Simulation summary

formula	symmetry	case	functional	remark	result
Ti3GeO8	P4_122, No. 91	(211) surface	r²SCAN	-	surface energy 1.05 J/m2
Mg4Sc5In3S16	R-3m	-	r2SCAN+rVV10	-	formation energy -1.69 eV/atom
sodium niobium selenide Na3NbSe4	Fdd2, No. 43	(110) surface	r2SCAN+rVV10	-	ionization potential 4.67 eV
Mn3In3TiSbO12	P1, No. 1	-	r2SCAN+U	-	bulk modulus 166 GPa
lithium lutetium hafnium nitride Li2LuHfN3	R3m, No. 160	-	r²SCAN	-	formation energy -1.53 eV/atom
HfTaMn2Co4Sb4	I-4, No. 82	-	r²SCAN	-	formation energy -0.32 eV/atom
Co3NiAs12	R-3	-	r²SCAN	-	volume 17.4 Å³/atom
aluminum fluoride AlF3	Fd-3m, No. 227	-	an optimally tuned hybrid (PBE-based)	-	theoretical excess of the least direct gap over the band gap, by the optimally tuned hybrid 0.42 eV; tuned share of exact exchange at short range 49.4 %; spread of the Wannier function that it's tuned on 0.53 Å²
CuIn26As26I	R3m, No. 160	-	HSEsol	-	volume 27.7 Å³/atom
NaAgNi2V2O8	P21/m	-	HSE06	-	theoretical band gap 3.52 eV
platinum zinc gallium silicide Pt4ZnGa4Si3	P-42m, No. 111	(212) surface	r²SCAN	-	surface energy 1.14 J/m2
intermetallic MgPd2Pb	Fm-3m, No. 225	(111) surface	r²SCAN	perhaps lowered by a distortion	surface energy 1.02 J/m2